DFT results

Task: estimate the N12-SX result for a (001)-oriented surface of Sr4CaO5 [I4/m, no. 87] (5.1 Å film).
Answer: electron affinity 1.0 eV

Q: What does HISS give for a (010)-oriented surface of Ti2HgBr4 [C2/m, no. 12] (6.9 Å film)?
A: The ionization energy is 5.0 eV.

Q: What does PBEsol give for a silver dopant on a palladium site (AgPd) in LaPd2F8 [C2/m, no. 12] (1 in 6)?
A: The substitution energy is 0.7 eV.

Q: What does MS-PBEl give for a (10-10)-oriented surface of Nb4Mo3Ru2 [P-3m1, no. 164] (7.7 Å film)?
A: The theoretical band gap is 0.0 eV.

Task: estimate the HSE06 result for a (110)-oriented surface of rutile vanadium dioxide [P42/mnm, no. 136] (6.4 Å film) (remark: doubtful).
Answer: electron affinity 5.2 eV

Q: What does PBEsol give for MoRu2Si [P4/mmm, no. 123]?
A: The bulk modulus is 297 GPa.

Q: What does HSEsol+SOC give for a film, in (100) orientation, of HfGeTe (about 10 Å thick, with Si for the outermost Ge)?
A: The theoretical band gap is 0.0 eV.

Q: What does PBEsol give for rock salt potassium bromide?
A: The median energy of the optical transitions is 8.892 eV.

Q: What does r²SCAN give for K substituting for La in LaYIn6 [P4/mmm] (1 in 4)?
A: The lattice constant a is 4.705 Å, the lattice constant c is 9.378 Å, the mean distance from the doped site to its 12 nearest neighbours is 3.338 Å and the change in volume per atom is 0.399 %.

Task: estimate the HSE06 result for a neutral vacant yttrium site (VY) (site 2 of 2) in Y3TaPt12 [P4/mmm, no. 123] (32-atom cell, from the pure elements) (remark: doubtful: it includes the strain energy of another functional's geometry).
Answer: formation energy 6.3 eV

Task: estimate the r2SCAN+rVV10 result for a bromine dopant on an oxygen site (BrO) (4-fold site) in BaSiP2O8 [C2/m, no. 12] (1 in 24).
Answer: substitution energy 5.2 eV

Task: estimate the r2SCAN+rVV10 result for an ultrathin sheet of Ni2SnTe2 [P63/mmc, no. 194] (3 layers).
Answer: work function 5.1 eV

Q: What does HISS give for the (110) surface of ScW [P4/nmm] (9.1 Å film) (remark: doubtful: it includes the strain energy of another functional's geometry)?
A: The surface energy is 2.0 J/m².

Task: estimate the r²SCAN result for a neutral vacant niobium site (VNb) (site 2 of 3) in Nb5C2 [P-1, no. 2] (28-atom cell).
Answer: mean outward shift of the defect site's first shell of neighbours -0.046 Å and largest shift of a host atom 0.127 Å

Q: What does r²SCAN give for Pd substituting for Pt in MgScPtCu [F-43m] (1 in 8)?
A: The density of states within about 0.4 eV of the Fermi level is 0.539 states/eV per atom.

Task: estimate the PBEsol result for a (110)-oriented surface of Fe4PtPd2Ni3 [P4mm, no. 99] (3.7 Å film).
Answer: work function 4.9 eV